Calculated properties

According to r2SCAN and r2SCAN+rVV10, BiO(NO3) (Pcca) has a static relative permittivity of 29.7.